Computed values

Compound; Symmetry; Theory; Density of states within about 0.2 eV of the Fermi level [states/eV per atom]
hafnium niobium aluminum carbide (HfNb2AlC4); No. 47; r²SCAN-L; 0.235
Si5C3; No. 38; PBEsol+D3(BJ); 0.247